tetragonal (P42/nmc) phase of HfO2 doped with Al on 12.5% of cation sites, with 3.12% of the O sites vacant for charge compensation, zero stress, one Hf28Al4O62 special quasirandom structure (SQS) by HSE (remark: not checked against measurements; the tetragonal cell is distorted, and is tetragonal only on average) → shortest pseudocubic lattice parameter 5.023 angstrom, intermediate pseudocubic lattice constant 5.071 angstrom, longest pseudocubic lattice parameter 5.214 angstrom
P21/c monoclinic phase of ZrO2 with Be dopants at 3.12% of cation sites and charge-neutralizing O vacancies at 1.56% of sites, in-plane lattice fixed to the polar phase's (001) plane at +2% biaxial strain, most stable orientation of this phase, one Zr31BeO63 special quasirandom structure by r²SCAN (remark: not checked against measurements) → shortest pseudocubic lattice parameter 5.144 angstrom, intermediate pseudocubic lattice constant 5.191 angstrom, longest pseudocubic lattice parameter 5.391 angstrom